{"formula": "Al2O3 (alumina)", "sg": "R-3c", "case": "(11-20) surface, prototype: corundum, slab: 16.6 Å, surface cell: 1×1 (atoms relaxed), layer spacing at cut: 0.54 Å, termination: O (both faces), atom: Al, depth below top atom: 0.89 Å", "xc": "DFT-r2SCAN", "z − z_bulk (z along the outward surface normal) [angstrom]": 0.03, "in-plane displacement from the bulk position [angstrom]": 0.20, "Bader charge [e]": 2.49, "shortest aluminum-oxygen distance [angstrom]": 1.725}
{"formula": "gas-phase oxidative addition of HI to Ru(dmbd)(CO)2 to give RuH(dmbd)I(CO)2", "case": "dmbd: 2,3-dimethylbutadiene", "xc": "ωB97X-D3(BJ)", "remark": "a species has a lower, rearranged form; the path may end in a higher isomer of the product", "Hirshfeld (stockholder) charge of ruthenium in the product [e]": 0.28}
{"formula": "CF2 adsorbed on bare hexagonal La2O3(0001)", "case": "coverage 0.83 per nm², intact", "xc": "r2SCAN+rVV10 in VASP", "remark": "not checked against measurements; at best metastable, as a reacted form is lower in r2SCAN+rVV10", "adsorption energy (negative if bound) [eV]": -2.01}
{"formula": "gas-phase dissociation Rh(EtCp)(C2H4) → Rh(C2H4) + EtCp", "xc": "B2GP-PLYP-D3(BJ)//ωB97X-D3(BJ)", "remark": "not checked against measurements", "ΔE_diss(0 K) [eV]": 3.58}
{"formula": "first intermediate in the aqueous cleavage of the Si-N bond of Si(NH2)3-NHSiH3 (a cluster model of silicon nitride) by acid hydrolysis with H3O⁺", "case": "3 further explicit waters, etchant at 1 mol/L, associative path; at this point: adduct", "xc": "ωB97M-V/SMD//B3LYP-D4", "Wiberg bond order (WBO) of the silicon–nitrogen bond to the leaving group": 0.74, "intrinsic atomic orbital (IAO) charge on the Si center [e]": 1.72, "IAO partial charge of the leaving nitrogen atom [e]": -1.19, "new-bond Si–O Wiberg index": 0.41}
{"formula": "hydrogen interstitial in the subsurface region of Al3Ta(110) (Al-terminated)", "case": "weakest-bound H at 10.0 atoms/nm² (7/cell), most stable subsurface site at depth ≤ 2.15 Å, others still adsorbed", "xc": "r2SCAN+rVV10 on rescaled rev-vdW-DF2 geometries", "remark": "the same calculation in rev-vdW-DF2 missed its lab check on pure metals", "energy relative to adsorbed H [eV]": 0.76}
{"formula": "clean Cu(111) surface", "case": "Al atom (bonded to Cl, and to 3 Cu of the surface) of intact adsorbed AlCl, surface coverage 1.14 nm⁻²", "xc": "PBEsol ΔSCF on r2SCAN+rVV10 geometries", "remark": "its lab check passed, but had no case like this; its calibration, in a metal, may not carry over", "binding energy E_b of the aluminum 2p3/2 level with respect to the Fermi energy after calibration to one experimental line [eV]": 73.33}
{"formula": "silyl-transfer reaction SiH2I2 + Si2H6 → SiH3SiH2I + SiH3I in the gas phase", "xc": "transition-state theory with Eckart tunneling on ωB97M-V//ωB97X-D3(BJ)", "remark": "not checked against measurements", "base-10 logarithm of the high-pressure-limit probability of reaction per collision at 100 °C": -35.9, "base-10 logarithm of the high-pressure-limit probability of reaction per collision at 200 °C": -29.4, "base-10 logarithm of the high-pressure-limit probability of reaction per collision at 300 °C": -25.1, "base-10 logarithm of the high-pressure-limit probability of reaction per collision at 400 °C": -22.1}
{"formula": "Pt (platinum)", "sg": "Fm-3m", "case": "Ni solute atom at an Pt lattice site, coherent TB on (111),", "xc": "DFT-r2SCAN", "magnetic moment of Ni at the site nearest the fault plane [μB]": 1.23, "magnetic moment of Ni far from the fault [μB]": 1.24}
{"formula": "InGaZnO4 (IGZO)", "sg": "P2/m", "case": "complex of a F dopant on an O site and F at an interstitial site, Ga and Zn ordered in rows, charge +1, spin 1/2, on the O site with 2 Ga and 2 Zn at a mean 1.99 Å, about C1 symmetry, nucleus: Ga with 5 O at 1.89 to 2.09 Å, 3.5 Å from the atom with the most spin", "xc": "PBEsol on HSE06 geometries", "net unpaired spin inside the atomic Voronoi polyhedron [electrons]": 0.000}
{"formula": "amorphous form of Ga2O3", "case": "O atom (neighbours Ga at 1.87 Å (which has 5 O), Ga at 1.89 Å (5 O), Ga at 1.93 Å (3 O); 2.9 Å from the defect) at an O vacancy (charge +1; the missing O was bonded to 3 Ga; nearest metals Ga at 1.6 Å, Ga at 2.8 Å, Ga at 2.9 Å, Ga at 3.2 Å and Ga at 3.3 Å)", "xc": "HSE06 on r2SCAN geometries", "remark": "a learned potential made the glass; this form is never the stable one in HSE06", "spin-up minus spin-down s-electron count in the atomic PAW sphere [electrons]": 0.005, "n_p↑ − n_p↓ within the atomic PAW sphere [electrons]": 0.053}
{"formula": "gas-phase dissociative electron attachment e⁻ + SnCp(OH) → SnCp + OH⁻", "xc": "B2GP-PLYP-D3(BJ)//ωB97X-D3(BJ)", "remark": "not checked against measurements", "thermochemical threshold at 0 K [eV]": 2.28}
{"formula": "Pt3Al", "sg": "Pm-3m", "case": "geometry optimized at the r²SCAN level", "xc": "DFT-HSE06", "remark": "the lattice has imaginary phonons at 295 K in one or more functionals", "G/A (ballistic) across (001) [×10¹⁵ S/m²]": 0.737, "G/A (ballistic) across (110) [×10¹⁵ S/m²]": 0.718, "G/A (ballistic) across (111) [×10¹⁵ S/m²]": 0.736}
{"formula": "cleavage of the Ge–Si bond by aqueous OH⁻ in the Ge(OH)3-SiH3 cluster model of SiGe", "case": "3 extra explicit H2O, [etchant] = 1 M, associative pathway", "xc": "DLPNO-CCSD(T)/CBS//B3LYP-D4 plus ωB97M-V/SMD solvation", "remark": "this method missed its lab check", "ΔG(separated reactants → product complex) at 25 °C [kJ/mol]": -25.9}
{"formula": "Os (osmium)", "sg": "P63/mmc", "case": "unsupported (10-10) film with a thickness of 0.71 nm, made, 6-atomic-layer slab, Os-terminated on both sides with an unrelaxed first interlayer spacing of 0.79 Å", "xc": "PBEsol on rescaled r2SCAN geometries", "remark": "this method missed its lab check on elements' work functions", "workfunction ϕ [eV]": 5.31}
{"formula": "polar o-phase HfO2 (Pca2_1) doped with Y on 6.25% of cation sites, with 1.56% of the O sites vacant for charge compensation and a further 1.56% vacant uncompensated", "case": "zero stress, one Hf30Y2O62 SQS supercell, coherent switching, oxygen moving across the cation planes, Pbcm pathway", "xc": "DFT-PBEsol", "remark": "the same calculation in r2SCAN+rVV10 missed its lab check; real films switch at far lower fields", "E_c,int from the path's maximum slope, forward direction [MV/cm]": 19.3, "intrinsic coercive field from the maximum slope of the switching path, backward [MV/cm]": 17.5}